Computed values

According to r2SCAN+D4, a sheet of BiAsSeTe2 in R3m, No. 160 (layer number N = 1) (remark: doubtful) has an electron affinity of 4.4 eV.
According to LDA, a sheet of As2Se3 has an electron effective mass of 0.95 m_e.
According to PBEsol, a (001)-oriented orthorhombic InS surface (thickness t = 5.9 Å) has an electron affinity of 4.7 eV.
According to r2SCAN, CuAgO in Cmme, No. 67 has a volume of 15 Å³/atom.
At the PBEsol level, Nb2WMo2 in R-3m shows a formation energy of -0.1 eV/atom.
At the r2SCAN level, Hf2TiZrO8 in P-42m, No. 111 shows a volume of 11 Å³/atom.
At the r2SCAN+D3(BJ)-ATM level, an As-on-S substitution (next to 2 Ta and 1 W) in TaW2MoS8 in Pmm2, No. 25 (1/16 substitution) shows a density of states within about 0.4 eV of the Fermi level of 0.240 states/eV per atom.
At the PBEsol level, a (111)-oriented fluorite-type NiSi2 surface (thickness t = 18.7 Å) shows a surface energy of 1.2 J/m2.
At the PBEsol level, a (010)-oriented IrWO5 surface in Amm2, No. 38 (thickness t = 7.8 Å) shows a density of states within about 0.2 eV of the Fermi level of 0.350 states/eV per atom.
At the PBE level, a sheet of HfTi2ZrSe7Te (remark: doubtful) shows a density of states within about 0.4 eV of the Fermi level of 0.237 states/eV per atom.
At the GFN1-xTB (tight binding) level, TiSnSi8C10 in R3m, No. 160 (remark: doubtful: the gap is so narrow that the bands may be inverted) shows an electron effective mass of 1.67 m_e.
At the PBEsol level, a (100)-oriented CaMnSn surface in P4/nmm, No. 129 (thickness t = 8.9 Å) (remark: not the ground state) shows a mean distance to the nearest neighbour of 2.766 Å, a distance between the film's outermost nuclei of 6.775 Å and a shortest distance between two atoms of 2.608 Å.
According to r2SCAN, a (001)-oriented FeB-type LaSi surface (thickness t = 11.9 Å) has a calculated band gap of 0.0 eV. In the lab, bulk LaSi (Pnma) shows a band gap of 0 eV (metallic, no gap).
At the PBE level, a (010)-oriented TiNbSi4 surface in Amm2, No. 38 (thickness t = 3.6 Å) shows a mean distance to the nearest neighbour of 2.467 Å, a distance between the film's outermost nuclei of 3.334 Å and a shortest distance between two atoms of 2.363 Å.
At the LDA level, a sheet of PbBr2 in Cmce, No. 64 (2-layer stack) shows an electron affinity of 4.7 eV.
At the rev-vdW-DF2 level, NbWSe4 in Cm, No. 8 shows a formation energy of -0.7 eV/atom.